Q: What does DD-RSH-CAM give for Rh on Zr's site in ZrO2 (space group Pca21) (remark: less sure for a partly filled d or f shell)?
A: The transition level above valence band (-1/-2) is 4.06 eV, the transition level below conduction band (-1/-2) is 2.41 eV, the transition level above valence band (-2/-3) is 4.79 eV and the transition level below conduction band (-2/-3) is 1.68 eV.

Task: estimate the LAK on r2SCAN geometries result for an H atom (of a hydroxyl; nearest O at 1.048 and 1.45 Å; its O has Ga at 1.89 Å (which has 4 O), Ga at 1.89 Å (4 O)) at interstitial H (charge +1; as a hydroxyl; nearest metals Ga at 2.2 Å, Ga at 2.3 Å, Ga at 2.6 Å, Ga at 2.8 Å and Ga at 3.4 Å) in amorphous ternary oxide containing gallium and zinc in a mole ratio of 2 to 1 (remark: such values missed their lab check, which had only other elements; a learned potential made the glass).
Answer: quadrupole coupling C_Q of ²H 0.102 MHz and field-gradient asymmetry η 0.29